First-principles data

a shorted capacitor of wurtzite Al0.67Sc0.33N (0001) between Mo(110) electrodes, 8 cation planes thick, ordered alloy with zigzag chains of the rarer cation, bcc Mo strained to fit the film, abrupt single-domain model, with 1 N removed and 1 O added for each outermost cation at its top interface, polarized away from the top interface, at the interface that the polarization points away from by r²SCAN+rVV10 (remark: not checked against measurements) → surface density of contacts between the film's Al and the electrode's Mo 8.4 per nm², shortest Al(film)–Mo(electrode) distance 3.05 Å, ⟨d⟩ of Al(film)–Mo(electrode) contacts 3.16 Å